BLYP gives a sheet of FeOCl (remark: not the ground state) a near-Fermi-level density of states (DOS, window half-width ≈ 0.2 eV) of 0.622 states/eV per atom, an electron spin polarization in an energy window around EF of -8.50 % and a largest local magnetic moment (spin contribution) of 3.932 μ_B.

DFT (LDA) gives ordered In0.5Ga0.5As0.5Sb0.5 in P3m1, #156 (-3.6% equibiaxial strain in (0001), other strain components zero) a near-Fermi-level density of states (DOS, window half-width ≈ 0.2 eV) of 0.159 states/eV per atom and an average vF of 3.606 10⁵ m/s.